tetragonal CeLiOS [P4/nmm] by r²SCAN => shortest Ce–O bond length 2.34 angstrom, shortest Li–S bond length 2.44 angstrom
BaSrAs [F-43m] by r²SCAN+rVV10 => shortest Ba–As bond length 3.30 angstrom, shortest Sr–As bond length 3.30 angstrom
orthorhombic scandium gold nitride (Sc₃AuN) [Imma] by r²SCAN (remark: metallic, and in good metals electrons carry most of the heat) => bulk-to-shear modulus ratio 2.09, longitudinal wave speed cL 5.57 km s⁻¹, shear wave velocity 3.01 km s⁻¹, average elastic wave velocity vm 3.36 km s⁻¹, θD 390 K, minimum lattice thermal conductivity κ_min 0.98 W m-1 K-1
BaFe3Ge2 [P63/mmc] by r²SCAN => unscreened plasma energy of the conduction electrons 3.38 eV, smallest principal value of unscreened ħω_p 1.24 eV, lowest-energy plasmon 12.84 eV, plasmonic quality factor −ε1/ε2 at 633 nm 0.11, solar absorptance at zero transmittance 46 %, fraction of daylight transmitted by a 10-nm-thick film 38 %
monoclinic intermetallic BaBi₃ [C2/m] by r²SCAN+rVV10 => principal component of the electric field gradient at the barium site 2.16 ×10²¹ V/m², electric field gradient asymmetry η at the barium nucleus 0.88, absolute value of eQV_zz/h at the barium nucleus 12.3 MHz, maximum barium nuclear quadrupole resonance (NQR) frequency 6.91 MHz
tetragonal zirconium palladium telluride (ZrPd₉Te₂) [P4/mmm] by r²SCAN => interband contribution to ε2 at 0.5 eV 85, interband contribution to ε2 at 0.75 eV 48, interband contribution to ε2 at 1 eV 31, interband contribution to ε2 at 1.25 eV 18, interband contribution to ε2 at 1.5 eV 17, interband contribution to ε2 at 2 eV 24
orthorhombic strontium manganese sulfide (Sr₂MnS₃) [Pnma] by r²SCAN => avg. Bader charge (Sr) 1.54 e, avg. Bader charge (Mn) 1.13 e, avg. Bader charge (S) -1.40 e
orthorhombic intermetallic Ni₃Cu [Pmmn] by r²SCAN => DOS at the Fermi level 0.86 per eV per atom